DFT results

formula  space group  system  functional  remark  result
Rh  Fm-3m  adsorbed atomic H on the (111) surface, unreconstructed, with the B step (close-packed, with a triangular microfacet), on the vicinal (332) surface with terraces 12.3 Å wide, one H per 8.0 Å of step, with H at the step, bonded to 2 Rh of the step's edge and 1 Rh of the step's foot  RPBE on rescaled PBEsol geometries  not checked against measurements  E − E(most stable terrace site) 0.10 eV
W  Im-3m  adsorbed atomic N on the (110) surface, unreconstructed, with the step along [1-11], on the vicinal (5 4 -1) surface with terraces 11.6 Å wide, one N per 8.2 Å of step, with N at the step, bonded to 2 W of the step's edge and 1 W of the terrace  r2SCAN+rVV10 on rescaled PBEsol geometries  not checked against measurements  E − E(most stable terrace site) 0.09 eV
Ir  Fm-3m  adsorbed atomic H on the (111) surface, unreconstructed, with the B step (close-packed, with a triangular microfacet), on the vicinal (332) surface with terraces 12.5 Å wide, one H per 8.1 Å of step, with H in the terrace's middle, in an hcp hollow, bonded to 3 Ir of the terrace  PBEsol  not checked against measurements  E − E(most stable terrace site) 0.03 eV
RuAl  Pm-3m  adsorbed atomic Cl on the (110) surface, unreconstructed, with the step along [1-11], on the vicinal (5 4 -1) surface with terraces 10.9 Å wide, one Cl per 10.3 Å of step, with Cl at the step, bonded to 1 Al of the step's edge and 1 Ru of the step's edge  RPBE on rescaled PBEsol geometries  not checked against measurements  energy relative to the most stable terrace site (lower of 2 distinct values) -0.41 eV; E − E<sub>terrace</sub>,min, upper of 2 distinct values -0.36 eV
Cu  Fm-3m  adsorbed atomic I on the (111) surface, unreconstructed, with the A step (close-packed, with a square microfacet), on the vicinal (557) surface with terraces 12.4 Å wide, one I per 7.6 Å of step, with I at the step, in an hcp hollow, bonded to 2 Cu of the step's edge and 1 Cu of the terrace  r2SCAN+rVV10 on rescaled PBEsol geometries  not checked against measurements  E − E(most stable terrace site) -0.22 eV